First-principles data

When the reaction HBr(g) → HBr(surface, split or whole) on surface of amorphous InGaZnO<sub>4</sub>, initially clean, with HBr adsorbed at an areal density of 12.0 nm⁻² (surface unit cell of 1.16 nm²) is calculated with RPBE//r2SCAN+rVV10 (remark: not checked against measurements; a rebuilt layer, which a real surface needn't reach; one patch of a glass that a learned potential made), the average ΔE of reaction over the coverage range from zero to the present coverage is -1.09 eV and the average reaction energy from 7.7 per nm² to this coverage is -0.83 eV. We ran transition-state theory on r2SCAN+rVV10 on the reaction O-[C4H12NSi]* + Hf(MeCp)2Me(OMe) → O-Hf(MeCp)2(OMe)* + [C4H12NSi]Me (Hf(MeCp)2Me(OMe) = methoxo(methyl)bis(methylcyclopentadienyl)hafnium) at a full inhibitor layer of bis(dimethylamino)dimethylsilane (bound by SiMe2(NMe2)2 + H* → SiC4H12N* + C2H7N; 2.1 per nm²) on non-crystalline SiO<sub>2</sub> with 4.1 surface OH groups per square nanometer (A = 1.45 nm², P = 10 Pa) (remark: not checked against measurements; a higher saddle may lie on the way; an unconfirmed saddle; one patch of a glass that a learned potential made; the slab has a lower form; with estimated vibrations) and found that its log10 A (s⁻¹), reaction from the adsorbed state, 250 °C is 12.8 and its log10 of the rate constant from the adsorbed state in s⁻¹ at 250 °C is -14.5. When the reaction Hf* + 4 Cl* + 2 CO(g) → Hf vacancy + HfCl4(CO)2(g) at a top Hf atom (originally bonded to 4 O and 3 Cl) on surface-chlorinated monoclinic HfO<sub>2</sub>(-111) (Cl coverage: 9.2 atoms/nm²) (surface unit cell of 1.31 nm²) is calculated with RPBE//r2SCAN+rVV10 (remark: not checked against measurements; includes the strain of a crowded layer; may include a rearrangement of the surface), the overall reaction energy per atom removed is -2.47 eV. When a C atom (bonded to H, 2 C and Ru, and to Ru of the surface) of intact adsorbed Ru(EtCp)2 on Ru(0001) slab with an ordered (2×2) overlayer of O adatoms in threefold hcp positions (¼ monolayer) (surface coverage 0.99 nm⁻²) is calculated with r2SCAN ΔSCF on r2SCAN+rVV10 geometries (remark: its lab check passed, but had no case like this), the C 1s XPS peak position on a Fermi-referenced binding-energy scale calibrated with one measured line is 284.45 eV.